DFT results

[r2SCAN] Ni9Mn2Sb [#123] (remark: doubtful: it includes the strain energy of another functional's geometry): ΔHf = -0.2 eV atom⁻¹
[WC] ZnRb2GeSe4 [#125] (remark: doubtful: it includes the strain energy of another functional's geometry): ΔHf = -0.8 eV atom⁻¹
[r2SCAN] Ta2Sr2O7 [#12]: ΔHf = -3.2 eV atom⁻¹
[r2SCAN] Ni5Al3 [P3m1], spins ferromagnetic (remark: doubtful: it includes the strain energy of another functional's geometry): ΔHf = -0.1 eV atom⁻¹
[LDA] InAuAgBa2 [#47] (remark: doubtful: it includes the strain energy of another functional's geometry): ΔHf = -0.5 eV atom⁻¹
[SCAN+rVV10] TiSc2As3 [#139]: ΔHf = -1.3 eV atom⁻¹
[r2SCAN] BiSnK [#186]: ΔHf = -0.3 eV atom⁻¹
[PBEsol] PtAuPb2 [Pmma] (remark: doubtful: it relaxed to a cell whose proportions differ from the given one's by over 8%): ΔHf = -0.1 eV atom⁻¹
[PBEsol] Rb3Cl2Br [#164]: ΔHf = -1.9 eV atom⁻¹
[LDA] Ga3B3As4Bi2 [#156] (remark: doubtful: it includes the strain energy of another functional's geometry): ΔHf = 0.3 eV atom⁻¹
[PET-OMAD-S (machine-learned potential)] CdRh6Ir [#123]: ΔHf = 0.0 eV atom⁻¹
[OFR2] TaBaP2 [#166]: ΔHf = -0.9 eV atom⁻¹
[PBEsol] TaZrCa2O6 [#225]: ΔHf = -3.0 eV atom⁻¹
[LAK] PdTa2O6 [P42/mnm] (remark: doubtful: it includes the strain energy of another functional's geometry): ΔHf = -2.5 eV atom⁻¹
[PET-OMat-S (machine-learned potential)] Ni3Ir4V [#139]: ΔHf = -0.2 eV atom⁻¹
[SevenNet-0 (machine-learned potential)] C8H9NO [#2] (remark: doubtful: it includes the strain energy of another functional's geometry): ΔHf = -0.3 eV atom⁻¹
[PBEsol] PbRhSc [#62]: ΔHf = -0.5 eV atom⁻¹
[PBEsol] VCuTe2 [P21/m]: ΔHf = -0.2 eV atom⁻¹
[r2SCAN+D3(BJ)] SiH3Cl [#36]: ΔHf = -0.4 eV atom⁻¹
[MACE-MPA-0 (machine-learned potential)] Ni4Pd3Mn [#71]: ΔHf = -0.1 eV atom⁻¹
[LDA] CO2 [#62], started as Pna21 (remark: doubtful: it includes the strain energy of another functional's geometry): ΔHf = -1.4 eV atom⁻¹
[r2SCAN] ordered Al2CS0.5Se0.5 [#82]: ΔHf = -0.7 eV atom⁻¹
[PBEsol] BaSb7O9 [#123]: ΔHf = -1.1 eV atom⁻¹
[r2SCAN] Ta3TiW2Pt2 [I4mm]: ΔHf = -0.4 eV atom⁻¹
[LDA] ZnPd3Ca4 [#25] (remark: doubtful: it includes the strain energy of another functional's geometry): ΔHf = -0.6 eV atom⁻¹
[PET-OMat-S (machine-learned potential)] HfSe [#63]: ΔHf = -1.1 eV atom⁻¹
[r2SCAN+D3(BJ)] Mo4S6TeSe [Pm]: ΔHf = -0.9 eV atom⁻¹
[PBEsol] Zn2Ag2Sr3P4 [#164]: ΔHf = -0.7 eV atom⁻¹
[PBEsol] VSi [#198]: ΔHf = -0.5 eV atom⁻¹
[PBEsol] Zn4SnSe5 [#139]: ΔHf = -0.4 eV atom⁻¹
[PBEsol] WTaN2 [#44]: ΔHf = -0.8 eV atom⁻¹
[rSCAN] ZrPd5In [P4/mmm] (remark: doubtful: it includes the strain energy of another functional's geometry): ΔHf = -0.7 eV atom⁻¹